r2SCAN meta-GGA gives Ti2NbRh3 (space group P4/mmm) a mean atomic volume of 15 Å^3/atom. SevenNet-0 (machine-learned potential) gives Ti6Al2O (space group P-3m1) a mean atomic volume of 15 Å^3/atom. rVV10 predicts that BiSb5SeTe8 (space group Cm) has a mean atomic volume of 34 Å^3/atom. r²SCAN+D3(BJ)-ATM predicts that Cs2KLi3Se3O12 (space group Imm2) has a mean atomic volume of 19 Å^3/atom.